When AlTa2C MAX phase [#194] is calculated with SOGGA, the DOS near EF (about ±0.4 eV) is 0.319 states/eV per atom.
When a free-standing 2D crystal of Zn2CdSe3 is calculated with HSEsol, the electron affinity (EA) is 3.6 eV.
When a neutral Ag vacancy in tetragonal VAgBeO4 [#82] (35-atom cell, from the pure elements) is calculated with r²SCAN, the ΔEf is 1.3 eV.
We ran r2SCAN+SOC on In-site Ca in B2 InPd (1 in 16) and found that its DOS near EF (about ±0.4 eV) is 0.335 states/eV per atom.
We ran BEEF-vdW on orthorhombic AuMg2Ba (001) [#63] (12.6 Å film) (remark: doubtful: it includes the strain energy of another functional's geometry) and found that its surface energy σ is 0.7 J/m^2.
We ran r²SCAN on a neutral Al vacancy (next to 4 Co, 3 Cu and 1 Ru) in RuCo2CuAl4 [R-3m] (32-atom cell) and found that its mean outward displacement of first-shell atoms from the defect site is -0.049 angstrom and its maximum host-atom displacement is 0.091 angstrom.
When tetragonal PtRhRu2 (110) [#99] (3.8 Å film) is calculated with GGA-PBEsol, the surface energy σ is 2.9 J/m^2.
As measured, ZnGeP2 (chalcopyrite, I-42d) has a Debye temperature of 420 K. When monoclinic ZnGeP2 [#5] is calculated with HSE, the elastic Debye temperature θD is 437.8 K.
We ran HSE on In-site Tl (next to 4 In and 2 Se) in monoclinic In2Se [#12] (1 in 16) and found that its ΔE_sub is -0.1 eV.
We ran r²SCAN on rhombohedral CoFe2Mn2 (10-11) [#166] (8.4 Å film) (remark: doubtful: the cell isn't fully relaxed) and found that its surface energy σ is -0.3 J/m^2.
When the (100) surface of MgGa2SiN4 [I-42m] (11.4 Å film) is calculated with GGA-PBEsol, the valence band maximum below the vacuum level is 6.0 eV.
When a neutral Fe self-interstitial in triclinic Fe9O10 [#2] (38-atom cell, Fe-rich) is calculated with HSE (remark: not the ground state; doubtful: it includes the strain energy of another functional's geometry), the ΔEf is 0.1 eV.
We ran SOGGA on tetragonal CdY2Ge2 [#127] and found that its DOS near EF (about ±0.4 eV) is 0.321 states/eV per atom.
When VCuAl [P4/nmm] is calculated with GGA-PBEsol, the enthalpy of formation is -0.2 eV atom⁻¹.
When Pt substituting for Ir in MgYIr4 [F-43m] (25% Pt) is calculated with WC, the DOS near EF (about ±0.4 eV) is 0.754 states/eV per atom.
When the (100) surface of ZrPd5Ag2 [I4/mmm] (10.1 Å film) is calculated with EV93, the work function Φ is 3.8 eV.